Calculated properties

At the transition-state theory on ωB97M-V//r2SCAN+rVV10 level, the reaction O-GaEt2* + NH3 → O-GaEt(NH2)* + C2H6 (co-reactant's ligand exchange; following O-H* + GaEt3 → O-GaEt2* + C2H6; the grafted Ga is bonded to one O and one OH of the surface) on α-cristobalite SiO2(101) with 4.9 single Si-OH groups per nm² (1.63 nm² simulation cell) (remark: r2SCAN+rVV10 missed its lab check on barriers) shows a log10(k/s⁻¹) from the adsorbed state at 400 °C of 2.5.

According to transition-state theory on rev-vdW-DF2//r2SCAN+rVV10, the reaction PH2* → PH* + H* (decomposition of an adsorbed fragment; the group's H moves to a surface Si atom that is two bonds from its site, and its P atom bonds to a surface Si atom that is two bonds from its site) at the two atoms of one dimer (Si-PH2 and Si-H) on otherwise clean Si(001)-2×1 with its in-plane lattice constant strained by −3.0% (2.22 nm² simulation cell) (remark: r2SCAN+rVV10 missed its lab check on barriers; a bare dimer is flat rather than buckled in some state) has a log₁₀ of the first-order rate constant for barrier crossing at 400 °C, in s⁻¹ of 5.9, a log₁₀ of the first-order rate constant for barrier crossing at 600 °C, in s⁻¹ of 7.5, a log₁₀ of the first-order rate constant for barrier crossing at 800 °C, in s⁻¹ of 8.4 and a log₁₀ of the first-order rate constant for barrier crossing at 1000 °C, in s⁻¹ of 9.1.

At the transition-state theory on RPBE//r2SCAN+rVV10 level, the etch step (*Ge)Ge(OH)3 + H2O(g) + H2O(g) → *GeH + Ge(OH)4(g) + H2O(g) (H2O breaking the last Ge-Ge back bond, with a second H2O as the proton's relay; once the site has reacted with 2 H2O) on 2×1-reconstructed Si0.5Ge0.5(100) surface, one H per dimer atom (in-plane supercell area: 1.22 nm2) (remark: r2SCAN+rVV10 missed its lab check on barriers; a higher saddle may lie on the way; a lower path may exist; one random arrangement of the alloy) shows a log10(k/s⁻¹) from the adsorbed state at 25 °C of -17.7, a log10(k/s⁻¹) from the adsorbed state at 250 °C of -5.2 and a log10(k/s⁻¹) from the adsorbed state at 600 °C of 1.5.